Simulation summary

* defect chalcopyrite Ga2Se4Zn: r2SCAN+rVV10 shear modulus 29 GPa, Young's modulus 71 GPa
* tetragonal AlBaLa5O2Te (P4/mmm, no. 123): r2SCAN+rVV10 shear modulus 29 GPa, Young's modulus 75 GPa
* monoclinic C3N7SrYZr8 (P2/m, no. 10): PBEsol shear modulus 162 GPa, Young's modulus 393 GPa
* orthorhombic Ba4O16Rb5Ta4 (Cmmm, no. 65): r2SCAN+rVV10 shear modulus 26 GPa, Young's modulus 63 GPa
* Ti3Rh2AgAu (Cmmm): r²SCAN shear modulus 55 GPa, Young's modulus 148 GPa
* rhombohedral CsSbSc2Te3Zr (R3m, no. 160): r²SCAN shear modulus 25 GPa, Young's modulus 64 GPa
* hexagonal Al7C3N3 (P63mc, no. 186): r²SCAN shear modulus 125 GPa, Young's modulus 306 GPa
* MgZn5O6 (P31m): r²SCAN shear modulus 43 GPa, Young's modulus 118 GPa